Calculated properties

| Formula | Case | Method | Remark | Result |
|---|---|---|---|---|
| crystalline InGaZnO4 (R3m) containing 7.7×10²⁰ cm⁻³ of substitutional Tl on 6.25% of the Zn positions | host crystal with unmixed Ga and Zn layers at its undoped r2SCAN lattice constants, regularly spaced neutral dopants, without spin-orbit effects | r²SCAN | the same calculation in HSE06 missed its lab check | Burstein–Moss shift of the undoped host at the same electron concentration in the rigid-band approximation 1.005 eV; m*_opt (undoped host, rigid bands, same electron concentration) 0.391 mₑ; bare plasma energy for the same number of electrons in the rigid bands of the undoped host 1.64 eV |
| the aqueous cleavage of the Ge-N bond of GeF3-NH2 (a cluster model of the oxidised surface of a nitride of Ge) by water | 3 further explicit waters, in pure water, associative path | PBE0-D3(BJ)/SMD//B3LYP-D4 | this method missed its lab check | Gibbs free energy of TS4 (Ge–O bond formation) relative to the separated reactants at 25 °C -41.6 kJ/mol; free energy ΔG of the fourth reaction intermediate referenced to infinitely separated reactants (adduct, 25 °C) -74.1 kJ/mol; ΔG_TS5 vs. separate reactants (Ge-N breaking, H transfer, 25 °C) 1.7 kJ/mol; G_rel of the product complex (25 °C, reference: infinitely separated reactants) -85.2 kJ/mol |